Calculated properties

Crystal	Symmetry	Theory	Mixing enthalpy with respect to P4/mmm TiAuIn₂ and P4/mmm TiAuGa₂ [meV atom⁻¹]
TiAuInGa	Pmmm	RPA@r2SCAN	23.40